Computed values

Formula	Symmetry	System	Theory	Remark	Result
Mn1 Nb1 O8 Ta2	Imm2, orthorhombic	-	PET-OMat-S (machine-learned potential)	not the ground state	lowest zone-center optical phonon frequency (negative if imaginary) 89.92 cm^-1
ZnSiN2	R3m	-2.4% biaxial strain in the (0001) plane	DFT (LDA)	-	lowest zone-center optical phonon frequency (negative if imaginary) 164.0 cm^-1
wurtzite InN	P63mc	+1% biaxial strain in the (0001) plane	MACE-MPA-0 (machine-learned potential)	-	lowest zone-center optical phonon frequency (negative if imaginary) 92.38 cm^-1
hcp Ti	-	-	revPBE	-	lowest zone-center optical phonon frequency (negative if imaginary) 129.4 cm^-1
O3 Sc1 Y1	P3m1, trigonal	-	DFT (PBE)	-	lowest zone-center optical phonon frequency (negative if imaginary) 148.5 cm^-1; relative permittivity εr (electronic contribution, averaged over directions) 4.756; long-wavelength refractive index n∞ averaged over polarisation directions 2.181; birefringence n∥ − n⊥ relative to the optic axis -0.069
SrSi2	P6/mmm	-	DFT (PBE)	-	lowest zone-center optical phonon frequency (negative if imaginary) 30.57 cm^-1
Cu1 N2 Na1 Sn1	P-4m2, tetragonal	-	DFT (PBE)	doubtful	lowest zone-center optical phonon frequency (negative if imaginary) -129.1 cm^-1
ordered Mg0.5Zn0.5GeO3	R3, rhombohedral	-	DFT (LDA)	-	lowest zone-center optical phonon frequency (negative if imaginary) 145.8 cm^-1; relative permittivity εr (electronic contribution, averaged over directions) 3.925; long-wavelength refractive index n∞ averaged over polarisation directions 1.981; birefringence n∥ − n⊥ relative to the optic axis -0.063